{"compound": "alpha-rhombohedral B", "system": "at 7.5 gigapascals", "method": "PBEsol", "change in volume [%]": -3.162}
{"compound": "AlB2-type VB2", "space_group": "P6/mmm", "system": "at 15 GPa", "method": "PBEsol", "change in volume [%]": -4.526}
{"compound": "trigonal ordered AlP0.5Sb0.5", "space_group": "#156", "system": "at 0.5 gigapascals", "method": "PBEsol", "change in volume [%]": -0.745}
{"compound": "rhombohedral NaInSe2", "space_group": "#166", "system": "at 2 gigapascals", "method": "PBEsol", "change in volume [%]": -4.288}
{"compound": "rhombohedral LaAlO3", "system": "at 4.5 gigapascals", "method": "PBEsol", "change in volume [%]": -2.163}
{"compound": "delafossite CuGaO2", "space_group": "R-3m", "system": "at 20 GPa", "method": "PBEsol", "change in volume [%]": -9.738}
{"compound": "rutile GeO2", "space_group": "P42/mnm", "system": "at 8 GPa", "method": "PBEsol", "change in volume [%]": -3.199}
{"compound": "wurtzite AlN", "space_group": "#186", "system": "at 8 gigapascals", "method": "PBEsol", "change in volume [%]": -3.638}
{"compound": "tetragonal PbTiO3", "space_group": "P4mm", "system": "at 15 GPa", "method": "PBEsol", "change in volume [%]": -11.05}
{"compound": "khatyrkite (Al2Cu)", "system": "at 1.5 gigapascals", "method": "PBEsol", "change in volume [%]": -1.330}
{"compound": "rhombohedral C", "space_group": "#166", "system": "at 2 gigapascals", "method": "rev-vdW-DF2", "change in volume [%]": -4.222}
{"compound": "hexagonal diamond Si", "space_group": "#194", "system": "at 4 gigapascals", "method": "PBEsol", "change in volume [%]": -3.842}
{"compound": "α-Zr2N2S", "system": "at 8 gigapascals", "method": "PBEsol", "change in volume [%]": -4.223}
{"compound": "trigonal HfSiC2", "space_group": "#156", "system": "at 2 gigapascals", "method": "PBEsol", "change in volume [%]": -1.124}
{"compound": "Zn2STe", "space_group": "P3m1", "system": "at 2 GPa", "method": "PBEsol", "change in volume [%]": -3.059}
{"compound": "alpha-Ta2C", "system": "at 9 gigapascals", "method": "PBEsol", "change in volume [%]": -3.032}